Calculated properties

Ti$_{2}$Mn$_{3}$Si in #194 / DFT (PBEsol) / calculated E$_{g}$ 0.00 eV
FeCu$_{8}$ (110) in #139, 10.7 Å thick / r2SCAN+rVV10 (remark: not the ground state; doubtful: it includes the strain energy of another functional's geometry) / E$_{surf}$ 1.96 J/m²
SnGeSi$_{5}$C$_{3}$ in #8 / rMS-RPBEl / calculated E$_{g}$ 0.00 eV
Mo$_{3}$Co$_{2}$NiSi$_{3}$ in #156 / DFT (PBEsol) / calculated E$_{g}$ 0.00 eV
Fe$_{6}$GaSi in #123 / DFT (PBEsol) / bulk modulus B 214 GPa
S₈Ta₂VW in #25 / r2SCAN+D3(BJ)-ATM / magnetization M 0.19 μB per atom
FeRhPdZn in #216, neutral zinc vacancy (VZn), 32-atom supercell, elemental reference states / PET-OMat-S (machine-learned potential) / formation energy E$_{f}$ 1.94 eV
B2PSb in R3m, neutral F interstitial, 32-atom cell, from the pure elements / DFT (PBEsol) / formation energy E$_{f}$ -0.16 eV
Ti$_{2}$GaN, (11$\bar{2}$0)-oriented film, roughly 9 angstroms thick, using the ordered phase's crystallographic axes, outermost titanium atoms replaced by iron / DFT (PBEsol) / density of electronic states g(E) within roughly 0.2 eV on either side of the Fermi level 0.589 states/eV per atom / spin polarization near E$_{F}$ -22.82 % / maximum spin magnetic moment on a single atom 1.708 μB
SnGeSe$_{2}$ in #8, neutral selenium self-interstitial ($\mathrm{Se_{i}}$), 48-atom supercell, elemental reference states / HSE06 hybrid DFT (remark: doubtful: it includes the strain energy of another functional's geometry) / formation energy E$_{f}$ 2.19 eV
BaCaZn, (110)-oriented film, thickness of about 11 Å, with substitution of the outermost Ba by Sr / DFT (PBEsol) / average nearest-neighbor distance ⟨d$_{NN}$⟩ 3.131 angstrom / distance between the outermost atomic planes 8.524 angstrom / shortest interatomic distance between a substituted site and the remainder of the film 3.207 angstrom
RhAl$_{3}$ in #63 / DFT (PBEsol) / density of electronic states g(E) within roughly 0.4 eV on either side of the Fermi level 0.219 states/eV per atom
MnFe$_{6}$Pt$_{2}$Ni in #99, cobalt incorporated on the iron sublattice (CoFe) (next to 8 Fe and 4 Ni), 8.33% Co-doped / DFT (PBEsol) / density of electronic states g(E) within roughly 0.4 eV on either side of the Fermi level 1.062 states/eV per atom / spin polarization near E$_{F}$ -27.48 % / net spin magnetization integrated over the cell 30.33 μB / maximum spin magnetic moment on a single atom 2.858 μB
ScTi$_{2}$Ga$_{4}$ (101) in #139, 16.6 Å thick / r2SCAN+SOC (remark: doubtful: it includes the strain energy of another functional's geometry) / E$_{surf}$ 1.51 J/m²
MnBiO4 in Cmmm / r2SCAN meta-GGA / unit cell dimension a 6.616 angstrom / lattice parameter b 6.645 angstrom / c-axis length 3.265 angstrom / theoretical density 7.587 g/cm³ / average nearest-neighbor distance ⟨d$_{NN}$⟩ 1.975 angstrom / minimum interatomic distance 1.893 angstrom
Y$_{8}$Ge$_{5}$Te in #82, lead incorporated on the germanium sublattice (PbGe) (site 1 of 2), 1/10 substitution / PET-OMat-S (machine-learned potential) / substitution energy 0.90 eV
Ni2ZrSnO6 in R3 / PBEsol+DMFT (remark: not the ground state) / largest screened d-shell local moment in the paramagnetic phase 1.882 μB / maximum equal-time d-shell moment 1.918 μB
NbRuPt2 in P4/mmm, neutral H interstitial, 32-atom cell / r2SCAN meta-GGA / density of electronic states g(E) within roughly 0.4 eV on either side of the Fermi level 0.547 states/eV per atom
La$_{2}$PdO$_{2}$ (100) in #139, 3.9 Å thick / r2SCAN meta-GGA / E$_{surf}$ 0.76 J/m²
Ge$_{3}$Bi$_{2}$S$_{6}$ in #8, arsenic incorporated on the sulfur sublattice (AsS) (site 3 of 6), 1/18 substitution / r2SCAN+rVV10 / unit cell dimension a 6.645 angstrom / lattice parameter b 3.837 angstrom / c-axis length 19.97 angstrom / mean dopant–neighbour distance over the 3 closest atoms 2.781 angstrom / relative change in mean atomic volume 0.108 %
CsBaIrH$_{6}$ (110) in #216, 8.8 Å thick / HSE06 hybrid DFT / calculated E$_{g}$ 3.49 eV
Nb$_{5}$Al$_{3}$, (101)-oriented film, thickness of about 11 Å, with substitution of the outermost Nb by Zr / r2SCAN meta-GGA / density of electronic states g(E) within roughly 0.2 eV on either side of the Fermi level 0.813 states/eV per atom
Ca$_{2}$Zn$_{4}$Ga$_{3}$Al in #115, cadmium incorporated on the zinc sublattice (CdZn) (site 2 of 3), 1/16 substitution / PET-MAD-S 1.6 (machine-learned potential) / substitution energy 0.27 eV
cubic TaC, copper incorporated on the tantalum sublattice (CuTa), 1/16 substitution / vdW-DF2 / density of electronic states g(E) within roughly 0.4 eV on either side of the Fermi level 0.336 states/eV per atom